D022 VAl3 [I4/mmm], Mn substituting for Al (site 2 of 2), 1 in 27 | r2SCAN | substitution energy: 0.51 eV
kawazulite (Bi2Te2Se), Ir atom occupying a Bi lattice site, site fraction 1/14 | HSE06 (remark: doubtful: it includes the strain energy of another functional's geometry) | substitution energy: 0.42 eV
chalcopyrite CuAlTe2, Nb atom occupying a Cu lattice site, site fraction 1/8 | MACE-MPA-0+D3(BJ) (machine-learned potential) | substitution energy: 2.66 eV
K2NiF4-type Sr2VO4, Na atom occupying a vanadium lattice site, site fraction 1/5 | r2SCAN | substitution energy: 3.55 eV
Al2TeSe4 [I4/m], P substituting for Se, 1 in 16 | HSE06 (remark: doubtful: it includes the strain energy of another functional's geometry) | substitution energy: 2.04 eV
Mo3VSeTe7 [P3m1, No. 156], Bi atom occupying a Te lattice site (site 6 of 7), site fraction 1/21 | r²SCAN+rVV10 | substitution energy: 1.23 eV
Ta2Se [P4/nmm, No. 129], Au atom occupying a Ta lattice site (14-fold site), site fraction 1/16 | PET-OMat-S (machine-learned potential) (remark: doubtful: it includes the strain energy of another functional's geometry) | substitution energy: 0.97 eV
4H-ZnS [P63mc], Pt substituting for Zn (site 1 of 2), 1 in 16 | PBEsol (remark: doubtful) | substitution energy: 2.92 eV
La5Ru2Ga [Fmmm, No. 69], Y atom occupying a La lattice site (site 1 of 3), site fraction 1/20 | PET-OMat-S (machine-learned potential) | substitution energy: -0.10 eV
β-Ga2O3 [C2/m, No. 12], Ca atom occupying a Ga lattice site (4-fold site), site fraction 1/12 | PET-OMat-S+D3(BJ) (machine-learned potential) | substitution energy: 0.36 eV
Hg5S2Te3 [I-4m2, No. 119], I atom occupying a S lattice site, site fraction 1/10 | HSE06 (remark: doubtful: it includes the strain energy of another functional's geometry) | substitution energy: -0.26 eV
MoSi2-type Ti2Pd [I4/mmm], Au substituting for Ti, 1 in 18 | r2SCAN | substitution energy: 0.45 eV
ScTe [P6_3/mmc, No. 194], Pb atom occupying a Sc lattice site, site fraction 1/16 | TM (remark: doubtful: it includes the strain energy of another functional's geometry) | substitution energy: 2.59 eV
NiAs-type AlAs, Bi atom occupying an Al lattice site, site fraction 1/18 | SevenNet-l3i5 (machine-learned potential) | substitution energy: 1.49 eV
SrP4 [P-1], Ca substituting for Sr, 1 in 6 | TM (remark: doubtful: it includes the strain energy of another functional's geometry) | substitution energy: -0.05 eV
La2Pd3ZnSn4 [C222, No. 21], Sb atom occupying a Sn lattice site (site 1 of 3), site fraction 1/12 | SG4 | substitution energy: 0.13 eV
Ni2In3 [P-3m1], Mg substituting for Ni, 1 in 12 | r2SCAN | substitution energy: 0.79 eV
A15 Nb3Pt, Cu atom occupying a Nb lattice site, site fraction 1/24 | HSE06 | substitution energy: 0.63 eV
Ta2VMoC2 [P3m1, No. 156], Zr atom occupying a vanadium lattice site, site fraction 1/4 | PET-OMat-S (machine-learned potential) | substitution energy: 0.19 eV
monoclinic As2Te3, Al atom occupying an As lattice site (3-fold site), site fraction 1/12 | r²SCAN+D3(BJ) | substitution energy: -0.79 eV
ScAs3S6 [P2_1/m, No. 11], P atom occupying a S lattice site (site 2 of 6), site fraction 1/24 | r²SCAN+D3(BJ) | substitution energy: 1.41 eV
Cr2Ti2WC5 [R-3m], Mo substituting for W, 1 in 4 | PBEsol | substitution energy: -0.10 eV
YSc4Ir5 [P4/mmm, No. 123], Ta atom occupying a Sc lattice site (8-fold site), site fraction 1/16 | SOGGA11 | substitution energy: 0.74 eV
FeCo2Ga [Fm-3m, No. 225], Ru atom occupying a Fe lattice site, site fraction 1/8 | PBEsol | substitution energy: 1.11 eV